PBEsol predicts that AlNi (space group R-3m, #166) has a heat of formation of -0.42 eV/atom. Measurements on AlNi (CsCl type, Pm-3m) find a formation enthalpy of -28.3 kcal/mol (298 K).
vdW-DF-cx gives TaNbAl6 (space group Cmmm, #65) a heat of formation of -0.36 eV/atom.
SevenNet-l3i5 (machine-learned potential) gives Ru2CuAl (space group I-4m2, #119) a heat of formation of -0.14 eV/atom.
PBE predicts that AuCu3-type ScIn3 (space group Pm-3m, #221) has a heat of formation of -0.31 eV/atom.
LDA gives CaSn (space group Cmcm) a heat of formation of -0.75 eV/atom. In the lab, it shows a formation enthalpy of -38 kcal/mol (298 K).
PBEsol predicts that WSi2Ru (space group Fm-3m, #225) has a heat of formation of -0.23 eV/atom.
PBEsol gives TiZrN2 (space group P-6m2, #187) a heat of formation of -1.80 eV/atom.
PBE gives TaP (space group P6_3/mmc, #194) a heat of formation of -0.86 eV/atom.
WC gives pyrite-type PdAs2 (remark: doubtful: it includes the strain energy of another functional's geometry) a heat of formation of -0.30 eV/atom.
MACE-MPA-0 (machine-learned potential) predicts that TiSiO4 (space group F-43m, #216) has a heat of formation of -3.04 eV/atom.
PET-OMAD-S (machine-learned potential) gives Ge3Si (space group P-4m2, #115) a heat of formation of 0.01 eV/atom.
PET-OMat-S (machine-learned potential) predicts that VTaC2 (space group P-6m2, #187) has a heat of formation of -0.38 eV/atom.